* monoclinic silicon disulfide (No. 14), In replacing Si (In$_{Si}$), site fraction 1/12: HSE06+D3(BJ) calculated largest eigenvalue gap in the neighborhood of the Fermi level 3.557 eV, calculated energy gap between occupied and unoccupied states 0.175 eV, net spin magnetic moment per cell 1 μB, largest local spin magnetic moment μ$_{spin}$ 0.314 μB
* monoclinic Co$_{2}$Cu$_{5}$ (No. 12), (100) facet, film 12.3 angstroms in thickness: optPBE-vdW calculated band gap 0.0 eV
* MgCdS2 (Cm): MS2 calculated band gap 2.5 eV
* orthorhombic HfWSi (No. 62), Co replacing Si (Co$_{Si}$), site fraction 1/8: LDA DOS near E$_{F}$ (about ±0.4 eV) 0.485 states/eV per atom
* cubic Cu$_{6}$MoO$_{8}$ (No. 200), neutral He at an interstitial site (He$_{i}$), pure-element reservoirs, 30-atom supercell: PBEsol (remark: doubtful) energy of formation 0.2 eV
* tetragonal YGe$_{2}$NbO$_{8}$ (No. 119), Sb replacing Ge (Sb$_{Ge}$) (site 1 of 2), site fraction 1/6: HSE06 (remark: doubtful: the run may have ended in a false, metastable or unconverged electronic or spin state) calculated largest eigenvalue gap in the neighborhood of the Fermi level 2.157 eV, net spin magnetic moment per cell 0.500 μB, largest local spin magnetic moment μ$_{spin}$ 0.169 μB
* rhombohedral Rb$_{3}$NbSe$_{3}$Te (No. 160): HISS calculated largest eigenvalue gap in the neighborhood of the Fermi level 2.881 eV, calculated energy gap between occupied and unoccupied states 2.881 eV
* orthorhombic aluminum vanadate (No. 63): PBEsol (remark: doubtful) electron band mass 2.27 m_e